1. gaseous [AlMe2Cl]2, name: chlorodimethylaluminium dimer: ωB97M-V//ωB97X-D3(BJ) excess-electron MO character beyond the occupied free-atom AO shells in the rearranged anion 11 %, spatial extent (rms radius) of the excess-electron orbital in the anion at its rearranged geometry 2.2 Å